Calculated properties

With r2SCAN with HSE06 band edges, we obtain for N on O's site in BaPr2Sc2O7 (space group P42/mnm) (site 8j at 0.31 0.31 0.29) (remark: further charges may be stable; 4f levels left out) an acceptor level (0/-) above E_v of 2.15 eV and an acceptor level (0/-) below E_c of 3.02 eV. With r2SCAN, we obtain for N on O's site next to N on O's site in anatase TiO2 (space group I41/amd) (remark: N_O–N_O(+8) has rearranged away from the named sites; N_O–N_O(+8) may not be converged; N_O–N_O(+6) may not be converged; a level of N_O–N_O may be missing) a transition level (8+/6+) above E_v of -0.02 eV. Calculations on the complex formed by an In atom occupying a Ga lattice site and a N atom occupying an O lattice site in monoclinic Ga2O3 with PBE0 (remark: In_Ga–N_O(+5) can rearrange into a lower defect; the host may rearrange around In_Ga–N_O(+5); In_Ga–N_O(+5) may not be converged; In_Ga–N_O(+4) can rearrange into a lower defect; In_Ga–N_O(+4) has rearranged away from the named sites; In_Ga–N_O(+4) may not be converged; the host may rearrange around In_Ga–N_O(+4)) yield a transition level (5+/4+) above E_v of 0.76 eV. With HSE06, we obtain for a Gd atom occupying a Ba lattice site in Ba3(AsO4)2 (space group R-3m) (crystallographic site 3a located at 0, 0, 0) (remark: 4f levels left out) a transition level (+/-) above E_v of 4.35 eV and a transition level (+/-) below E_c of 1.93 eV. With DD-RSH-CAM, we obtain for Ga on Zn's site in ZnGa2SiAs4 (space group I-42m) a donor level (+/0) above E_v of 1.79 eV and a donor level (+/0) below E_c of 0.00 eV. With HSE06, we obtain for P in an interstitial position in alpha-Si3N4 (remark: further charges may be stable) an acceptor level (0/-) above E_v of 3.39 eV, an acceptor level (0/-) below E_c of 2.75 eV, a transition level (-/3-) above E_v of 4.87 eV and a transition level (-/3-) below E_c of 1.26 eV. With HSE06, we obtain for H in an interstitial position in trigonal Se a donor level (+/0) above E_v of 0.75 eV, a donor level (+/0) below E_c of 0.82 eV, an acceptor level (0/-) above E_v of 0.90 eV and an acceptor level (0/-) below E_c of 0.67 eV. Calculations on H in an interstitial position in potassium bismuth fluoride KBi4F13 (space group I-4) with DD-RSH-CAM yield a transition level (+/-) above E_v of 6.23 eV and a transition level (+/-) below E_c of 2.42 eV. Calculations on a Zn monovacancy in zinc indium gallium oxide ZnInGaO4 (space group R3m) with r2SCAN with HSE06 band edges (remark: further charges may be stable) yield a triple donor level (3+/2+) above E_v of 0.72 eV, a triple donor level (3+/2+) below E_c of 2.29 eV, a double acceptor level (-/2-) above E_v of 1.78 eV and a double acceptor level (-/2-) below E_c of 1.23 eV. Calculations on Al on Zr's site next to N on O's site in monoclinic ZrO2 (space group P21/c) with r2SCAN yield a triple donor level (3+/2+) above E_v of 0.93 eV. Calculations on a N atom occupying a Te lattice site in Cu3Ga3Te4Se2 (space group C2) (Wyckoff site 4c, atomic coordinates 0.08, 0.25, 0.56) with HSE06 yield an acceptor level (0/-) above E_v of 0.03 eV and an acceptor level (0/-) below E_c of 1.28 eV. With DD-RSH-CAM, we obtain for a F atom occupying a S lattice site in corundum-type In2S3 a donor level (+/0) above E_v of 1.57 eV and a donor level (+/0) below E_c of 0.00 eV. With HSE06, we obtain for interstitial Te in YAgTe2 (space group P-421m) an acceptor level (0/-) above E_v of 1.30 eV, an acceptor level (0/-) below E_c of 0.14 eV, a double acceptor level (-/2-) above E_v of 1.33 eV and a double acceptor level (-/2-) below E_c of 0.12 eV. Calculations on P in an interstitial position in LiNbO3-type LiTaO3 with r2SCAN with HSE06 band edges yield a transition level (5+/3+) above E_v of 2.73 eV and a transition level (5+/3+) below E_c of 2.65 eV. With r2SCAN+rVV10 with HSE06 band edges, we obtain for Ag vacancy in AgCuZnSnSe4 (space group I-4) an acceptor level (0/-) above E_v of 0.03 eV and an acceptor level (0/-) below E_c of 0.76 eV. With HSE06, we obtain for a Ge self-interstitial in eulytite-type Bi4Ge3O12 a triple acceptor level (2-/3-) above E_v of 4.14 eV, a triple acceptor level (2-/3-) below E_c of 0.82 eV, a transition level (3-/4-) above E_v of 4.42 eV and a transition level (3-/4-) below E_c of 0.54 eV.